{"compound": "GaAl2AsSb2", "space_group": "#156", "system": "substitutional zinc on the aluminum site (Zn_{Al}) (site 1 of 4), 1 in 16", "method": "GGA-PBEsol", "substitution energy E_sub [eV]": 0.68}
{"compound": "PdCo2NiGe2", "space_group": "#156", "system": "substitutional iron on the nickel site (Fe_{Ni}), 1 in 6", "method": "optB88-vdW", "remark": "doubtful: it includes the strain energy of another functional's geometry", "substitution energy E_sub [eV]": 0.63}
{"compound": "chalcopyrite silver gallium telluride", "system": "substitutional aluminum on the silver site (Al_{Ag}), 1 in 8", "method": "GGA-PBEsol", "remark": "doubtful", "substitution energy E_sub [eV]": 1.05}
{"compound": "tungstenite (tungsten disulfide)", "space_group": "#194", "system": "substitutional tin on the sulfur site (Sn_{S}), 1 in 16", "method": "HSE06+D3(BJ)", "substitution energy E_sub [eV]": 3.98}